DFT results

At the DFT (PBE) level, orthorhombic Cd2Zn2PbGeO8 (space group Pmm2) shows a highest Gamma-point phonon wavenumber of the calculated cell of 667.5 cm⁻¹. At the DFT (PBEsol) level, a slab cut parallel to the (100) plane of GaAl2As3 (film thickness ~8 Å, {110}-oriented with respect to the parent cubic axes, P in place of the outermost As) shows a conduction band minimum below the vacuum level of 4.11 eV. At the DFT (PBE) level, monoclinic H4MnO2Cl2 (space group C2/m) shows a magnetic moment per atom of 0.56 μB per atom. According to PET-OMat-S (machine-learned potential), a neutral vacancy on the Ti sublattice in trigonal TiSnSe4 (space group P-3m1) (24 atoms per supercell, pure elements as reference) (remark: doubtful: it includes the strain energy of another functional's geometry) has an E_f of 4.74 eV. At the DFT (PBEsol) level, rhombohedral K3LiNb4O12 (space group R3m) shows a volume of 12.7 A^3/atom. According to rev-vdW-DF2, an isolated sheet of orthorhombic Pb3SnO4 (space group Pmm2) (1-layer) has an average nearest-neighbor distance ⟨dNN⟩ of 2.265 Å, a thickness between the outermost atoms of 2.446 Å, a cell length a of 4.134 Å and a b-axis lattice constant of 7.512 Å. At the DFT (PBEsol) level, an isolated sheet of Hf2TaNbSe8 shows a N(E) within ~0.4 eV of EF of 0.422 states/eV per atom. At the PBE+D3(BJ) level, Pb substituting for Al (site 4 of 4) in Al4Ga3P5As2 (space group R3m) (8.33% Pb) (remark: doubtful) shows a total magnetic moment per cell of 0.196 μ_B and a maximum site-projected spin moment of 0.042 μ_B. At the DFT (PBE) level, a hexagonal InSn(10-10) slab (space group P63/mmc) (8.0 Å thick) shows an E_vac − EF of 4.06 eV. At the PBE+D3(BJ) level, a sheet of AgSO3F (space group C2/m) (2 layers) shows an average nearest-neighbor distance ⟨dNN⟩ of 1.614 Å, a thickness between the outermost atoms of 12.30 Å and a mean layer spacing of 5.707 Å. At the PBE0@PBE level, a wurtzite AlSb(11-20) slab (10.9 Å thick) shows a conduction band minimum below the vacuum level of 3.39 eV. As measured, AlSb (zincblende, F-43m) has an electron affinity of 3.65 eV. According to optB86b-vdW, the (001) surface of CdO (space group Fm-3m) (9.4 Å film) has an E_vac − EF of 5.10 eV.